First-principles data

| compound | symmetry | theory | result |
|---|---|---|---|
| Sc4Cu3Ag | P4/mmm, No. 123 | DFT (r2SCAN) | mean Bader charge on scandium atoms 1.50 e; mean Bader charge on copper atoms -1.53 e; mean Bader charge on silver atoms -1.42 e |
| Rb2ZnP2Se6 | P-1, No. 2 | r2SCAN+rVV10 | mean Bader charge on rubidium atoms 0.83 e; mean Bader charge on zinc atoms 0.79 e; mean Bader charge on phosphorus atoms 0.42 e; mean Bader charge on selenium atoms -0.55 e |
| ZnGa6Al | C2/m, No. 12 | DFT (r2SCAN) | mean Bader charge on zinc atoms -0.14 e; mean Bader charge on gallium atoms -0.12 e; mean Bader charge on aluminum atoms 0.87 e |
| aluminum monotelluride | C2/m, No. 12 | r2SCAN+rVV10 | mean Bader charge on tellurium atoms -1.34 e |
| CrAm2SbO7 | Imma, No. 74 | r2SCAN+U | mean Bader charge on chromium atoms 1.91 e; mean Bader charge on americium atoms 2.09 e; mean Bader charge on antimony atoms 3.06 e; mean Bader charge on oxygen atoms -1.31 e |
| YCo2Zn10 | Fmmm, No. 69 | DFT (r2SCAN) | mean Bader charge on yttrium atoms 1.67 e; mean Bader charge on cobalt atoms -0.26 e; mean Bader charge on zinc atoms -0.11 e |
| Y3MgCuAu2In2 | Amm2, No. 38 | DFT (r2SCAN) | mean Bader charge on yttrium atoms 1.69 e; mean Bader charge on magnesium atoms 1.42 e; mean Bader charge on copper atoms -1.41 e; mean Bader charge on gold atoms -2.11 e; mean Bader charge on indium atoms -0.44 e |
| InIBr4 | C2/c | r2SCAN+rVV10 | mean Bader charge on indium atoms 1.51 e; mean Bader charge on iodine atoms 0.24 e; mean Bader charge on bromine atoms -0.44 e |